Calculations on Al2As5GaIn2 in Imm2 with LDA yield a formation enthalpy of -0.3 eV/atom.
Calculations on Ag2GeHgSSe3 in Cm (-0.5% isotropic strain within the (001) plane) with r2SCAN yield a lowest optical phonon frequency at Γ (imaginary shown as negative) of 17.66 cm^-1.
Calculations on GaPtSrY in Amm2 (at the lattice parameters of CaYPtGa) with HSE06 yield a density of states N(E) averaged over approximately EF ± 0.2 eV of 0.613 states/eV per atom and a mean magnitude of the group velocity on the Fermi surface of 3.732 10⁵ m/s.
Calculations on AlGaIn2Te6 in P1 with DD-PBE0 yield a calculated minimum vertical band gap of 1.320 eV.
With PBEsol, we obtain for H2PtZr2 in I4/mmm a formation enthalpy of -0.8 eV/atom.
With HSE06, we obtain for Bi2CuO6Ru in R3 (at p = 6 GPa) (remark: not the ground state; doubtful) a calculated band gap of 0.8 eV.
Calculations on GaIn2Na3O6 in C2/m with SevenNet-l3i5 (machine-learned potential) yield a lowest optical phonon frequency at Γ (imaginary shown as negative) of 73.25 cm^-1.
Calculations on B2La2NiPdRh4 in I4/mmm (uniaxial strain ∥ [001]: -1.5%) with r2SCAN yield a volume per atom of 15 Å^3/atom.
With r2SCAN+rVV10, we obtain for MoNi2 in C2/c a formation enthalpy of 0.0 eV/atom.
With PBEsol, we obtain for Nb5Pb3 in Cmmm a Debye temperature ΘD from the average sound velocity of 212.7 K.
Calculations on CCuNSe in P63mc with MACE-MPA-0 (machine-learned potential) yield a volume per atom of 20 Å^3/atom.
Calculations on TaW2Mo in Imm2 with LDA yield a volume per atom of 16 Å^3/atom.
With PBEsol, we obtain for Al3Ga2P5 in I-4m2 (at p = 3 GPa) a volume per atom of 20 Å^3/atom.
Calculations on Fe2ILiO6 in R3 with r2SCAN+rVV10 yield an effective mass of electrons of 4.12 mₑ.
With LDA, we obtain for In2Al2S2TeSe in Pm a volume per atom of 23 Å^3/atom.
With PBEsol, we obtain for Al4InN2P3 in R3m a bulk modulus of 98 GPa.